At the rev-vdW-DF2 level, subsurface interstitial Cl under the Ni-terminated δ-Ni2Si(100) surface (axes b < a < c, 1.9 Cl atoms/nm², most stable site 2.15 to 4.3 Å deep) (remark: a whole plane shifted sideways, so it may depend on the slab's size; metastable, as a structure with a displaced host atom lies over 1 eV lower) shows a vibrational wavenumber of Cl in the frozen host (lowest of its three modes) of 156 1/cm, a Cl vib. freq. (fixed host, 2nd highest of 3 modes) of 271 1/cm and a vibrational wavenumber of Cl in the frozen host (highest of its three modes) of 327 1/cm.